First-principles data

| crystal | space group | case | functional | remark | result |
|---|---|---|---|---|---|
| silicon | No. 227 | interstitial Al at the perfect screw dislocation, Burgers vector 1/2⟨110⟩, line along ⟨110⟩, core structure: glide set, reconstructed with a double period, one defect per 15.4 Å of line | dielectric-dependent r²SCAN hybrid on r²SCAN geometries | the same calculation in r2SCAN missed its lab check | binding energy to the dislocation (positive = attractive) for a mid-gap Fermi level, charge state 0 at the core and +1 in the bulk 1.42 eV |
| tantalum disilicide | No. 180 | Ir_{Si} | r2SCAN meta-GGA | not checked against measurements | Ir impurity formation energy, referenced to bulk Ir and bulk Si 0.93 eV |
| Mo-O bond breaking by HF2⁻(aq) in MoO3 modeled as a MoO2(OH)-OMoO2OH cluster | - | extra explicit waters: 2, etchant: 1 M, path: new group binds to the metal first | ωB97M-V/SMD//B3LYP-D4 | this method missed its lab check; the metal has fewer neighbors than in many solids, so may react far more easily than its film; the metal may hold too few waters; ωB97M-V's barriers on metals are below measured ones; forms with a further bridge, which can be much lower, were left out | activation free energy at 25 °C (largest rise from the reactants or any earlier minimum) 28.1 kJ/mol; log10 of the per-bond transition state theory rate in s⁻¹ at 25 °C in 1 M etchant 7.9 |
| cobalt disilicide | No. 225 | H bound to the Co vacancy, H at a site neighboring 2 Si | r2SCAN meta-GGA | rough, from a coarse k-mesh | relaxation volume -1.3 Å3 |
| hydroxylated α-Al2O3(0001), with 15.3 bridging OH per nm² | - | reaction O-H* + O-La(OH)2* → (O)2La(OH)* + H2O (condensation; following O-H* + LaCp3 → O-La(C5H5)2* + CpH and then O-La(C5H5)2* + H2O → O-La(C5H5)(OH)* + CpH and then O-La(C5H5)(OH)* + H2O → O-La(OH)2* + CpH; the grafted La is bonded to one O and two OH of the surface), simulation cell of area 1.37 nm² | transition-state theory on RPBE//r²SCAN+rVV10 | not checked against measurements; the products lie above the transition state | base-10 logarithm of the rate constant in s⁻¹ for crossing the activation barrier at 100 °C 4.4; base-10 logarithm of the rate constant in s⁻¹ for crossing the activation barrier at 200 °C 6.1; base-10 logarithm of the rate constant in s⁻¹ for crossing the activation barrier at 300 °C 7.2; base-10 logarithm of the rate constant in s⁻¹ for crossing the activation barrier at 400 °C 7.9 |
| amorphous In-Ga mixed oxide with a molar In-to-Ga ratio of 1:2 | - | O atom (bonded to 2 In and 2 Ga; 3.66 Å from the defect) at interstitial H (charge +1; as a hydroxyl; nearest metals Ga at 2.5 Å, Ga at 2.7 Å, Ga at 2.7 Å, In at 2.7 Å and Ga at 3.3 Å) | r2SCAN meta-GGA | such values missed their lab check; a learned potential made the glass | electric quadrupole coupling constant C_Q of the O-17 nucleus 4.59 MHz; asymmetry η_Q of the quadrupole coupling tensor 0.47 |
| osmium | No. 194 | vacancy-trapped nitrogen | r2SCAN meta-GGA | not checked against measurements | base-10 logarithm of the number of vacancies per host atom needed to bind half of the nitrogen atoms at 100 °C -30.3; base-10 logarithm of the number of vacancies per host atom needed to bind half of the nitrogen atoms at 400 °C -17.0; base-10 logarithm of the number of vacancies per host atom needed to bind half of the nitrogen atoms at 800 °C -10.8 |
| gaseous CoCp(NMe3)⁺ | - | quartet, cation of: (cyclopentadienyl)(trimethylamine)cobalt | ωB97X-D3(BJ) | - | zero-point vibrational energy 5.683 eV |
| a-SiO2 with OH coverage of 4.1 nm⁻² | - | Co atom (in a molecule with no bond to the surface; bonded to 5 C and Co; one of 2 alike) of intact adsorbed dicobalt hexacarbonyl tert-butylacetylene, areal coverage of 0.69 per square nanometer | r²SCAN ΔSCF on r²SCAN+rVV10 geometries | not checked against measurements; one small patch, and a learned potential made the glass; the surface is metastable, as it has a lower form; less sure for a transition metal in a compound | initial-state part of the Co 2p3/2 shift (relative to Co bonded to 5 C and Co in gaseous CCTBA) -0.02 eV |
| gas-phase reaction Ag(iPr-amd) + H2O → Ag(OH) + HiPr-amd | - | iPr-amd: N,N'-diisopropylacetamidinato | transition-state theory on ωB97M(2)//PBE0-D3(BJ) | not checked against measurements; the saddle lies below the separated products; the reactants first form a complex; the barrier from the reactants' complex may be much higher | log10 of the pseudo-first-order rate constant in s⁻¹ at 100 Pa of co-reactant and 200 °C 1.8; log10 of the pseudo-first-order rate constant in s⁻¹ at 100 Pa of co-reactant and 300 °C 2.9 |
| reaction SiH2Cl2* → SiHCl2* + H* on Si-terminated IrSi(011) (axes b < a < c) precovered with 4.4 PF3 per nm² | - | A = 1.57 nm² | RPBE//rev-vdW-DF2 | - | E_a,rev (from separately adsorbed products) 0.63 eV; saddle-point energy with respect to the gaseous reactant 1.76 eV; ΔE_TS relative to the clean surface (gas-phase reference for both) 1.39 eV |
| BCl3(ads) on the clean (001) surface of tetragonal W2N isotypic with β-Mo2N | - | molecular adsorbate, areal density 0.68 nm⁻² | r²SCAN+rVV10 | this method missed its lab check; the surface is metastable, as it has a lower form | adsorption energy (negative if bound) -2.96 eV |
| baddeleyite (zirconium oxide) | - | nearest-neighbor F_{O}–Cl_{O} pair, charge +1, spin 1/2, on the O site with 3 Zr at a mean 2.09 Å and the O site with 3 Zr at a mean 2.09 Å, about C1 symmetry, nucleus: O with 4 Zr at 2.17 to 2.26 Å, 2.17 Å from the atom with the most spin | DD-PBE0 on HSE06 geometries | - | ¹⁷O isotropic hyperfine coupling constant -0.33 MHz; electron–nuclear dipolar coupling constant T for ¹⁷O (A∥ = A_iso + 2T) -2.93 MHz; ¹⁷O C_Q -1.04 MHz; net unpaired spin inside the atomic Voronoi polyhedron 0.037 electrons |
| HfZrO4 | Pc | Sr on Hf's site next to a vacancy of O, polar orthorhombic phase, Hf and Zr in alternate (001) planes, charge 0, on the O site with 2 Hf at 2.04 to 2.13 Å and 1 Zr at 2.17 Å | r2SCAN meta-GGA | - | net atomic charge from Bader analysis for one Zr atom 3.0 Å from the center of the defect 2.61 e; net atomic charge from Bader analysis for one O atom 3.0 Å from the center of the defect -1.32 e; O Bader charge averaged over 2 atoms located 3.1 Å from the center of the defect -1.35 e; net atomic charge from Bader analysis for one O atom 3.3 Å from the center of the defect -1.35 e; O Bader charge averaged over 2 atoms located 3.4 Å from the center of the defect -1.33 e; net atomic charge from Bader analysis for one O atom 3.7 Å from the center of the defect -1.36 e |
| reaction Rh(CH2CHCHCH2)(Cp)* → Rh(cyclo[CCHCHCHCH])(CH2CHCHCH2)* + H* on Rh(111) precovered with 12.7 H per nm² | - | A = 1.57 nm² | harmonic transition-state theory on rev-vdW-DF2 | this method missed its lab check on clean surfaces' barriers; an adsorbate's ring lies on the surface, and has nearly left its metal; an adsorbed state may be short-lived; the barrier may be too high, as the path starts above the reactants' lowest state; may be too fast, as any rise to the separated fragments isn't counted | log10 k_fwd (s⁻¹) at 200 °C 0.2; log10 k_fwd (s⁻¹) at 300 °C 2.8; log10 k_fwd (s⁻¹) at 400 °C 4.5 |
| zircon-type hafnium orthosilicate | - | nearest-neighbor Ti_{Hf}–La_{Hf} pair, charge +1, spin 1, about C1 symmetry, nucleus: Si with 4 O at 1.60 to 1.64 Å, 1.64 Å from the atom with the most spin | PBEsol on HSE06 geometries | - | net unpaired spin inside the atomic Voronoi polyhedron -0.005 electrons |